First-principles data

Compound & Symmetry & Theory & Remark & Mixing enthalpy with respect to P63mc CdTe and P63mc CdSe [meV atom⁻¹] \\
\hline
ordered CdTe$_{0.5}$Se$_{0.5}$ & Pmc2$_{1}$, orthorhombic & r²SCAN+D4 & doubtful: it includes the strain energy of another functional's geometry & 9.258 \\